DFT results

With r²SCAN+D3(BJ)-ATM, we obtain for BaAgIn6 [P4/mmm] a near-Fermi-level density of states (DOS, window half-width ≈ 0.4 eV) of 0.312 states/eV per atom.
With HSEsol, we obtain for a nitrogen-for-oxygen substitution (N_{O}) (next to 1 Nb) in NbMoO5 [P4/nmm] (1/20 substitution) a near-Fermi-level density of states (DOS, window half-width ≈ 0.4 eV) of 0.171 states/eV per atom.
Calculations on a neutral lanthanum-on-gallium antisite (La_{Ga}) (site 1 of 4) in La2Au3Ga5 [P-4m2] (30-atom supercell) with WC yield a near-Fermi-level density of states (DOS, window half-width ≈ 0.4 eV) of 0.456 states/eV per atom.
With DFT (r2SCAN), we obtain for a mercury-for-copper substitution (Hg_{Cu}) (next to 4 As and 6 Cu) in CaCu4As2 [R-3m] (1/16 substitution) a near-Fermi-level density of states (DOS, window half-width ≈ 0.4 eV) of 0.178 states/eV per atom.
Calculations on titanium disilicide [P3212] with r²SCAN+SOC yield a near-Fermi-level density of states (DOS, window half-width ≈ 0.4 eV) of 0.381 states/eV per atom.
Calculations on a neutral O interstitial in Y10Sn3As3 [P-62m] (32-atom cell) with SOGGA11 yield a near-Fermi-level density of states (DOS, window half-width ≈ 0.4 eV) of 0.691 states/eV per atom.
Calculations on Nb substituting for Ti (site 1 of 3) in Ti5RuFe4 [P4/mmm] (1 in 20) with MS-B86bl (remark: doubtful) yield a near-Fermi-level density of states (DOS, window half-width ≈ 0.4 eV) of 0.417 states/eV per atom.
Calculations on Ti6Ge2Si [P31m] with WC yield a near-Fermi-level density of states (DOS, window half-width ≈ 0.4 eV) of 0.728 states/eV per atom.
Calculations on a neutral silver monovacancy (V_{Ag}) in Ba6AgN [R-3] (32-atom supercell) with r²SCAN+SOC yield a near-Fermi-level density of states (DOS, window half-width ≈ 0.4 eV) of 1.130 states/eV per atom.
Calculations on Y4CoNi2Ga [Pmm2] with HSEsol yield a near-Fermi-level density of states (DOS, window half-width ≈ 0.4 eV) of 0.564 states/eV per atom.
With DFT-PBEsol, we obtain for a neutral indium monovacancy (V_{In}) in Ag3CuIn8 [P422] (24-atom supercell) a near-Fermi-level density of states (DOS, window half-width ≈ 0.4 eV) of 0.404 states/eV per atom.
Calculations on Hf substituting for Np in Np2Pt2In [P4/mbm] (1 in 12) with DFT-PBEsol (remark: not the ground state) yield a near-Fermi-level density of states (DOS, window half-width ≈ 0.4 eV) of 2.514 states/eV per atom, a spin polarization near EF of 75.28 %, a total spin moment per cell of 39.84 μB and a maximum spin magnetic moment on a single atom of 3.263 μB.
With DFT (r2SCAN), we obtain for a neutral boron monovacancy (v_{B}) in NbVB [I4/mmm] (30-atom supercell) a near-Fermi-level density of states (DOS, window half-width ≈ 0.4 eV) of 0.495 states/eV per atom.
Calculations on a zinc-for-gallium substitution (Zn_{Ga}) in Ca5Ga2Al [Fmmm] (1/8 substitution) with DFT (LDA) yield a near-Fermi-level density of states (DOS, window half-width ≈ 0.4 eV) of 0.878 states/eV per atom.
With BEEF-vdW, we obtain for a copper-for-zinc substitution (Cu_{Zn}) in ZnSn2 [Fm-3m] (1/8 substitution) (remark: doubtful) a near-Fermi-level density of states (DOS, window half-width ≈ 0.4 eV) of 0.363 states/eV per atom.
Calculations on a silver-for-nickel substitution (Ag_{Ni}) in Pd4NiCuSn2 [Pmmm] (1/4 substitution) with DFT (r2SCAN) yield a near-Fermi-level density of states (DOS, window half-width ≈ 0.4 eV) of 0.407 states/eV per atom.
Calculations on Mg2YAg [Imm2] with r²SCAN+SOC yield a near-Fermi-level density of states (DOS, window half-width ≈ 0.4 eV) of 0.535 states/eV per atom.
Calculations on Sn substituting for Mn in L12 MnNi3 [Pm-3m] (12.5% Sn) with OFR2 yield a near-Fermi-level density of states (DOS, window half-width ≈ 0.4 eV) of 0.891 states/eV per atom, a spin polarization near EF of -4.44 %, a total spin moment per cell of 37.16 μB and a maximum spin magnetic moment on a single atom of 3.464 μB.
Calculations on a hafnium-for-calcium substitution (Hf_{Ca}) in Ca2Rh3CuSb4 [C222] (1/6 substitution) with DFT (r2SCAN) yield a near-Fermi-level density of states (DOS, window half-width ≈ 0.4 eV) of 0.487 states/eV per atom.
Calculations on a molybdenum-for-chromium substitution (Mo_{Cr}) in La2CrAl3 [P63/mmc] (1/6 substitution) with r²SCAN+rVV10 yield a near-Fermi-level density of states (DOS, window half-width ≈ 0.4 eV) of 0.593 states/eV per atom, a spin polarization near EF of -3.87 %, a total spin moment per cell of 15.4 μB and a maximum spin magnetic moment on a single atom of 3.682 μB.
With DFT (r2SCAN), we obtain for a neutral C vacancy (site 1 of 6) in TiTa4NbC6 [P3m1] (48-atom cell) a near-Fermi-level density of states (DOS, window half-width ≈ 0.4 eV) of 0.306 states/eV per atom.
Calculations on Pd8TaIn7 [Fd-3m] (distant dopant pair) with r²SCAN+SOC yield a near-Fermi-level density of states (DOS, window half-width ≈ 0.4 eV) of 0.471 states/eV per atom.
With hybrid DFT (HSE06), we obtain for Sc6PtSe5 [C2/m] a near-Fermi-level density of states (DOS, window half-width ≈ 0.4 eV) of 0.297 states/eV per atom.
Calculations on MnNiSn4 [I422] with revTPSS yield a near-Fermi-level density of states (DOS, window half-width ≈ 0.4 eV) of 0.604 states/eV per atom, a spin polarization near EF of -20.84 % and a maximum spin magnetic moment on a single atom of 2.933 μB.
With HISS, we obtain for Ni substituting for Fe in L12 FePd3 [Pm-3m] (12.5% Ni) (remark: doubtful: the cells may be in different spin or electronic states, so their differences needn't come from the stated change) a near-Fermi-level density of states (DOS, window half-width ≈ 0.4 eV) of 0.293 states/eV per atom, a spin polarization near EF of -17.31 %, a total spin moment per cell of 34.95 μB and a maximum spin magnetic moment on a single atom of 3.889 μB.
Calculations on a selenium-for-sulfur substitution (Se_{S}) in Ba2S [P4/nmm] (1/8 substitution) with DFT (r2SCAN) yield a near-Fermi-level density of states (DOS, window half-width ≈ 0.4 eV) of 0.766 states/eV per atom.
With DFT-PBEsol, we obtain for a neutral Au-on-Si antisite in V6AuSi [Pm-3] (32-atom cell) a near-Fermi-level density of states (DOS, window half-width ≈ 0.4 eV) of 1.201 states/eV per atom, a total spin moment per cell of 0.000 μB and a maximum spin magnetic moment on a single atom of 0.000 μB.
Calculations on a phosphorus-for-selenium substitution (P_{Se}) in Sc5CSe4 [I4/m] (1/12 substitution) with DFT (LDA) yield a near-Fermi-level density of states (DOS, window half-width ≈ 0.4 eV) of 0.455 states/eV per atom.
Calculations on a neutral Rh vacancy in Rh4NiZnIn2 [P4/mmm] (32-atom cell) with r²SCAN+rVV10 yield a near-Fermi-level density of states (DOS, window half-width ≈ 0.4 eV) of 0.494 states/eV per atom, a spin polarization near EF of -34.81 %, a total spin moment per cell of 7.322 μB and a maximum spin magnetic moment on a single atom of 1.130 μB.
Calculations on a calcium-for-strontium substitution (Ca_{Sr}) (14-fold site) in Sr3Pd [Cmcm] (1/18 substitution) with hybrid DFT (HSE06) yield a near-Fermi-level density of states (DOS, window half-width ≈ 0.4 eV) of 0.603 states/eV per atom.
Calculations on a neutral vanadium monovacancy (v_{V}) in VMo [Fd-3m] (32-atom supercell) with hybrid DFT (HSE06) yield a near-Fermi-level density of states (DOS, window half-width ≈ 0.4 eV) of 0.706 states/eV per atom.
With r²SCAN+D3(BJ), we obtain for tantalum carbosulfide [C2/m] a near-Fermi-level density of states (DOS, window half-width ≈ 0.4 eV) of 0.241 states/eV per atom.